First-principles data

- 4H-silicon carbide, carbon vacancy next to antisite silicon on the carbon sublattice (V_C–Si_C), 4H polytype, 0 charge state, C1 symmetry: PBEsol at r²SCAN's lattice mean separation of the defect's silicon atom from 4 neighbouring silicon atoms 2.197 Å